Calculations on orthorhombic BeN₂Si [Pna2₁, orthorhombic] with BLYP yield a calculated minimum direct energy gap of 5.65 eV.

With HISS, we obtain for K3B6O10Br [R3m] (on the r2SCAN structure) a calculated minimum direct energy gap of 7.29 eV.